Compound & Symmetry & Method & Cell volume per atom [A^3/atom] \\
\hline
SnIr2Zr2 & #127 & r2SCAN & 19 \\